{"formula": "Y4RhIr2", "sg": "R-3m", "xc": "r²SCAN", "average Y Bader charge [e]": 1.58, "average Rh Bader charge [e]": -1.42, "average Ir Bader charge [e]": -2.45}
{"formula": "Ru2Zn2P", "sg": "P4/mbm", "xc": "r²SCAN", "average Ru Bader charge [e]": -0.34, "average Zn Bader charge [e]": 0.42, "average P Bader charge [e]": -0.16}